DFT results

compound  case  functional  remark  lower limit of log10 of the uptake-rate ratio Cu(111)/SiO2 at 150 °C  lower limit of log10 of the uptake-rate ratio Cu(111)/SiO2 at 250 °C  lower limit of log10 of the uptake-rate ratio Cu(111)/SiO2 at 350 °C  upper bound for the uptake rate on Cu(111) relative to that on SiO2, as log10, at 150 °C  upper bound for the uptake rate on Cu(111) relative to that on SiO2, as log10, at 250 °C  upper bound for the uptake rate on Cu(111) relative to that on SiO2, as log10, at 350 °C
Cu(111) (clean) vs. a-SiO2 (4.1 OH nm⁻²)  initial uptake of RuO4 after the inhibitor trimethoxy(phenyl)silane (100 Pa; a full layer wherever it stays), precursor pressure of 10 Pa  transition-state theory on r²SCAN+rVV10 (no better than guessing on published processes)  this method missed its lab check on sticking probabilities; first steps on ideal surfaces, not a film's selectivity; one patch of a glass that a learned potential made; the limits are for a further step that takes 1 s or no time; the slab has a lower form; this approach missed its lab check on selectivity; uptake on Cu(111) may be too high  11.3  10.0  9.1  23.4  22.0  21.1